formula & symmetry & case & functional & result \\
\hline
YFe2 & Fd-3m, No. 227 & - & SevenNet-0 (machine-learned potential) & E_f -0.14 eV atom⁻¹ \\
PdRu3Si4 & Amm2, No. 38 & using the PdNi3Si4 cell parameters & GGA-PBEsol & density of states within about 0.2 eV of the Fermi energy 0.658 states/eV per atom \\